Computed values

ordered Mg0.5Zn0.5O [No. 26], Mn(Mg), ordered phase of the alloy | r²SCAN | shortest Mn–O bond length, q = +3 1.72 angstrom | off-center displacement of Mn (charge state +3) 0.01 angstrom | shortest Mn–O bond length, q = +2 1.79 angstrom | off-center displacement of Mn (charge state +2) 0.05 angstrom | shortest Mn–O bond length, q = +1 1.89 angstrom | off-center displacement of Mn (charge state +1) 0.06 angstrom
hexagonal La2O3 [No. 164], Mn(i) | r²SCAN | shortest Mn–O bond length, q = -2 1.87 angstrom